delafossite ScCuO2 in R-3m; DFT-r2SCAN; electron effective mass 0.70 m₀
BaSnO2 in P4mm; r2SCAN+rVV10; electron effective mass 0.34 m₀